{"formula": "Cu(111) (clean surface)", "case": "reaction SiMe3(NHSiMe3) → SiMe3* + NHSiMe3* (SiMe3(NHSiMe3) = hexamethyldisilazane), A = 0.88 nm² per cell", "xc": "optB88-vdW//r2SCAN+rVV10", "remark": "r2SCAN+rVV10 missed its lab check on barriers; crowded by its periodic images", "transition-state energy relative to the adsorbed state [eV]": 1.80, "apparent activation energy relative to the separated reactants [eV]": 0.94}
{"formula": "InF3(01-12)", "case": "reaction In* + 3 F* + 2 Si(CH3)3(OCH3)(g) → In vacancy + InF(OCH3)2(g) + 2 SiF(CH3)3(g) at a top In atom (originally bonded to 6 F), 1.17 nm² cell", "xc": "ωB97M-V//r2SCAN+rVV10", "remark": "r2SCAN+rVV10 missed its lab check on which materials etch", "ΔE_rxn per atom removed (overall reaction) [eV]": 4.50}
{"formula": "amorphous Al2O3 with 7.2×10¹⁴ OH/cm²", "case": "MoO2Cl2 adsorbed on a full inhibitor layer of trichloro(propyl)silane (bound by Si(nPr)Cl3 + H* → SiC3H7Cl2* + HCl; 2.7 per nm²), less one molecule per cell,, A = 1.11 nm² per cell", "xc": "r2SCAN+rVV10", "remark": "one patch of a glass that a learned potential made; the slab has a lower form", "nearest-neighbor distance from the molecule's O to surface H [Å]": 1.85, "nearest-neighbor distance from the molecule's Mo to surface O [Å]": 2.19, "vertical distance of the precursor's Mo above the undisturbed layer's highest heavy atom [Å]": -1.9, "net Bader charge of the adsorbed molecule [e]": -0.12}
{"formula": "Ru(0001) (clean surface)", "case": "reaction AlMe2(OiPr) → AlMe(OiPr)* + Me* (AlMe2(OiPr) = isopropoxodimethylaluminium) at a full inhibitor layer of acetic acid (bound by AcOH → C2H3O2* + ½ H2; 7.6 per nm²), less one molecule per cell,, 1.57 nm² slab cell, gas phase at 10 Pa", "xc": "transition-state theory on r2SCAN+rVV10", "remark": "not checked against measurements; from a constrained structure, not a true saddle; with estimated vibrations", "log10(A / s⁻¹) for the reaction from the adsorbed state at 250 °C": 13.1, "log k (base 10, k in s⁻¹) for the surface reaction from the adsorbed state at 250 °C": 5.2}
{"formula": "gas-phase dissociative ionization e⁻ + HfCpMe → HfMe⁺ + Cp + 2 e⁻", "xc": "PBE0-D3(BJ)//ωB97X-D3(BJ)", "remark": "not checked against measurements", "E_th (thermochemical, 0 K) [eV]": 10.72}
{"formula": "amorphous oxide with a metal composition of In:Ga:Zn = 1:3:2", "case": "O atom (of a hydroxyl; neighbours Ga at 1.90 Å (which has 4 O), Zn at 2.00 Å (4 O); H at 0.975 Å; 0.97 Å from the defect) at an O vacancy holding two H (charge +2; as one H on metal and a hydroxyl; the missing O was bonded to 2 Ga and 1 Zn; nearest metals Ga at 1.9 Å, Ga at 2.0 Å, Zn at 2.9 Å, Ga at 3.3 Å and Ga at 3.3 Å)", "xc": "HSE06 ΔSCF on r2SCAN geometries", "remark": "a learned potential made the glass; without the cell's charged background, about 0.2 eV higher per unit of positive charge", "O 1s core-level binding energy shift relative to the O average in the defect-free film [eV]": 1.92}
{"formula": "molecule of O2 occupying an interstice in an amorphous oxide of In and Zn in the atomic ratio 2:1", "case": "at a site beside a void where it rests at charge 0 as a triplet O2 molecule, with O bonded to Zn at 2.18 Å, In at 2.62 Å, and O bonded to In at 2.59 Å, Fermi level at the conduction band minimum, against O2 gas", "xc": "HISS", "remark": "a learned potential made the glass; not checked against measurements, and a related check on crystals missed; without dispersion; one site in one model", "formation energy of the defect in the 0 charge state [eV]": 2.07, "formation energy of the defect in the -2 charge state [eV]": 0.07}
{"formula": "the aqueous cleavage of the Si-P bond of SiH2(OH)-PH2 (a cluster model of phosphorus-doped silicon) by OH⁻", "case": "3 further explicit waters, etchant at 1 mol/L, associative path", "xc": "LC-ωPBE-D3(BJ)/SMD//B3LYP-D4", "remark": "this method missed its lab check", "product-complex free energy at 25 °C, referenced to the free reactants [kJ/mol]": -66.5}
{"formula": "2H-AlN", "case": "H–H complex (H(i)–H(i)), charge -1, spin 1/2, about C3v symmetry, nucleus: N with 4 Al at 1.84 to 1.92 Å, 2.14 Å from the atom with the most spin, mean of 3 alike", "xc": "HSE06", "remark": "this charge is never the stable one", "smallest-magnitude principal value of the ¹⁴N hyperfine tensor [MHz]": 14.7, "¹⁴N principal hyperfine coupling constant (middle by magnitude) [MHz]": 14.7, "largest-magnitude principal value of the ¹⁴N hyperfine tensor [MHz]": 28.7, "core spin-polarisation contribution to the ¹⁴N Fermi contact term [MHz]": -4.30}
{"formula": "H–Si(100)(2×1) with one Si–H bond per dimer atom", "case": "surface Si atom (bonded to 3 Si, and to O of the adsorbate; level with the adsorbate-free surface's top heavy atom) beside reacted HCHO (turned into CH3O (with H from the slab, on Si)), surface coverage 0.85 nm⁻²", "xc": "r2SCAN+rVV10", "remark": "other products may be lower", "smallest bonded Si–Si distance [Å]": 2.37, "Si-Si bond length (max) [Å]": 2.40, "surface–adsorbate Si–O bond length [Å]": 1.65}
{"formula": "gas-phase reaction BH2(OiPr) → BH + iPrOH", "xc": "transition-state theory on r2SCAN-D4//PBE0-D3(BJ)", "remark": "not checked against measurements; the saddle lies below the separated products; the program warned about an electronic state", "log10 of the high-pressure-limit rate constant in s⁻¹ at 200 °C": -39.5, "log10 of the high-pressure-limit rate constant in s⁻¹ at 300 °C": -29.5, "log10 of the high-pressure-limit rate constant in s⁻¹ at 400 °C": -22.4}
{"formula": "a 5-atom Cu cluster on α-cristobalite SiO2(101) with 4.9 Si-CH3 per nm²", "case": "lowest form found, unreacted with the surface", "xc": "r2SCAN+rVV10", "remark": "this method missed its lab check", "energy gain per atom on clustering of isolated adatoms (positive if clustering is favorable) [eV]": 1.63, "energy cost of splitting off one atom as an isolated adatom [eV]": 1.94, "ΔE per atom relative to bulk metal [eV]": 2.02, "binding energy per atom relative to free atoms (positive = bound) [eV]": 2.12, "splitting energy into 3-atom + 2-atom adsorbed clusters [eV]": 2.08}
{"formula": "PdAl (110) surface", "sg": "P213, cubic", "case": "outer planes as cut: Pd/AlPd/Al/Al at depths of 0.0/0.7/1.4/1.8 Å", "xc": "optB88-vdW//rev-vdW-DF2", "remark": "not checked against measurements", "E_surf [J/m²]": 1.79}
{"formula": "4H-SiC", "case": "C–O complex (C(i)–O(i)), 4H polytype, charge -1, spin 1/2, about Cs symmetry, nucleus: C with 4 Si at 1.84 to 1.91 Å, 2.74 Å from the atom with the most spin, mean of 2 alike", "xc": "HSE06", "smallest-magnitude principal value of the ¹³C hyperfine tensor [MHz]": 27.7, "middle principal component of the carbon-13 HFC tensor (ordered by magnitude) [MHz]": 27.7, "largest-magnitude principal value of the ¹³C hyperfine tensor [MHz]": 35.7, "core contribution to A_iso(¹³C) [MHz]": -1.89}
{"formula": "substrate-free Hf0.5Zr0.5O2 film 2 cation layers thick, cut parallel to the (100) plane of the monoclinic P21/c crystal", "case": "Hf and Zr ordered on alternating planes, unpassivated", "xc": "r2SCAN+rVV10", "remark": "not checked against measurements", "⟨M–O⟩ bond length of 2-coordinated surface O atoms [Å]": 1.96, "average Bader charge on surface O atoms bonded to 2 cations [e]": -1.20, "⟨M–O⟩ bond length of 4-coordinated surface O atoms [Å]": 2.21, "average Bader charge on surface O atoms bonded to 4 cations [e]": -1.36}
{"formula": "amorphous Al3O3N", "case": "reaction Al-O + H2O → Al-OH + H-O of one molecule with one Al-O bond, at one 1.72 Å bond picked as typical, with the attacked Al bonded to 3 O and 1 N, and the leaving O to 3 Al at angles of 109° and 144° to the bond, at the transition state", "xc": "r2SCAN+rVV10", "remark": "a learned potential made the glass; other bonds change too; the attacked bond doesn't fully break", "atoms-in-molecules (AIM) charge on the Al undergoing attack [e]": 2.48, "AIM charge on the departing oxygen atom [e]": -1.61, "QTAIM charge of the molecule's O atom [e]": -1.43, "Bader charge of the transferred hydrogen [e]": 0.64}